Calculated properties

formula & space group & system & method & remark & result & measured \\
\hline
Ag6CaY2 (10-10) surface & No. 191 & 14.0 Å film & DFT-PBEsol & - & N(E) within ~0.2 eV of E_F 0.733 states/eV per atom & - \\
Hf5N2Zr3 & No. 15 & neutral O(i), 40-atom cell & DFT-HSE06 & - & N(E) within ~0.4 eV of E_F 0.640 states/eV per atom & - \\
Cl11N3P4 & No. 146 & S(N), 1 in 6 & DFT-PBEsol & - & net spin magnetic moment per cell 1 μB; highest spin moment of any atom 0.203 μB & - \\
Mg6RhAg & I4/mmm & (100) surface, 4.6 Å film & DFT-r2SCAN & - & N(E) within ~0.2 eV of E_F 0.656 states/eV per atom & - \\
GaP & P42/mnm & - & DFT-HSE06 & - & lattice parameter a 6.666 Å; lattice parameter c 3.862 Å; crystal density 3.897 g/cm^3; mean nearest-neighbour distance 2.346 Å; separation of the closest pair of atoms 2.346 Å & GaP (cubic -43m, F-43m): density 4130 kg/m³ \\
Au6HfMg5 & No. 12 & - & DFT-HSE06 & - & computed energy band gap 0.0 eV & - \\
AsMoP3Ta3 & No. 38 & neutral v(Ta) (next to 2 As and 4 P), 24-atom cell, from the pure elements & DFT-HSE06 & doubtful: it includes the strain energy of another functional's geometry & formation enthalpy 4.1 eV & - \\
Al2Fe3Si3 & No. 2 & - & MS2 & doubtful: it includes the strain energy of another functional's geometry & E_form -0.4 eV/atom & - \\
AsPSr2Zn (100) surface & No. 36 & 8.4 Å film & DFT-r2SCAN & - & surface formation energy 0.9 J/m² & - \\
AlGa2InSb4 & No. 115 & Cd(In), 1 in 4 & DFT-HSE06 & - & computed widest gap in the density of states around E_F 0.644 eV; computed HOMO-LUMO energy gap ΔE_HL 0.000 eV & - \\
In5NiPd4 (110) surface & No. 123 & 6.8 Å film & DFT (LDA) & - & N(E) within ~0.2 eV of E_F 0.539 states/eV per atom & - \\
LaPt & Fm-3m & - & r²SCAN+SOC & - & computed energy band gap 0.0 eV & LaPt (Cmcm): band gap 0 eV (a metal, no gap) \\
ThOHCl & R-3m & sheet, 2 layers & r²SCAN+D3(BJ) & - & E_vac − E_CBM 3.8 eV & - \\
chalcopyrite CdGeP2 & - & Br(P), 1 in 16 & DFT-HSE06 & - & substitution energy 1.0 eV & - \\
Ba2PdAu6Si & R-3m & neutral Pd-on-Au antisite, 30-atom cell & r²SCAN+D3(BJ)-ATM & - & N(E) within ~0.4 eV of E_F 0.351 states/eV per atom & - \\
CN4Si2 & No. 7 & Te(N) (3-fold site), 1 in 16 & DFT-PBEsol & - & net spin magnetic moment per cell 1 μB; highest spin moment of any atom 0.226 μB & - \\
InS2Sc & - & (11-20)-oriented film, about 7 Å thick (on the ordered crystal's own axes), with Se for the outermost S & DFT-HSE06 & - & computed smallest valence-to-conduction band gap at the same k-point 1.891 eV & - \\
La3Si4Y & No. 38 & - & HISS+SOC & - & computed energy band gap 0.0 eV & - \\
Ag2CaIn2 & No. 69 & Sc(Ca), 1 in 6 & DFT-r2SCAN & doubtful: it includes the strain energy of another functional's geometry & substitution energy 0.8 eV & - \\
B4Nb8SSeSn2 & No. 44 & - & DFT-PBEsol & - & average volume per atom 15 Å^3/atom & - \\
AlBa2NbO6 & No. 225 & Mo(Nb), 1 in 4 & TM & - & net spin magnetic moment per cell 0.997 μB; highest spin moment of any atom 0.766 μB & - \\
MoReS2Se2 & No. 6 & ultrathin sheet, 1 layer & rev-vdW-DF2 & - & workfunction 4.6 eV & - \\
Ag2BaGaGe & No. 129 & - & DFT-r2SCAN & - & N(E) within ~0.4 eV of E_F 0.517 states/eV per atom & - \\
Ge3Si10Sn & No. 160 & neutral v(Si) (site 4 of 10), 42-atom cell, from the pure elements & DFT-PBEsol & - & formation enthalpy 0.6 eV & - \\
Au2Ga2Sb & P63/mmc & (0001) surface, 6.4 Å film & PET-OMat-S (machine-learned potential) & - & surface formation energy 0.4 J/m² & - \\
Cd2MgO3 (010) surface & No. 9 & 15.6 Å film & DFT-r2SCAN & - & VBM depth below vacuum 5.8 eV & - \\
FeLaMnSi2 (100) surface & No. 119 & 7.9 Å film & MGGAC & - & workfunction 3.8 eV & - \\
In2Ni6SbSn3 & No. 25 & - & DFT-HSE06 & - & computed energy band gap 0.0 eV & - \\
InGa3PAs3 & Pmm2 & - & DFT-HSE06 & - & computed widest gap in the density of states around E_F 1.243 eV; computed HOMO-LUMO energy gap ΔE_HL 1.243 eV & - \\
HfPdSi & No. 62 & Ta(Hf), 1 in 16 & DFT-PBEsol & - & computed HOMO-LUMO energy gap ΔE_HL 0.000 eV & - \\
NNbO2Sr (100) surface & No. 108 & 5.5 Å film & DFT-PBEsol & - & VBM depth below vacuum 4.3 eV & - \\
tetragonal BaO3Ti & - & Mg(Ti), 25% Mg & LDA+U & - & net spin magnetic moment per cell 1.901 μB; highest spin moment of any atom 0.182 μB & - \\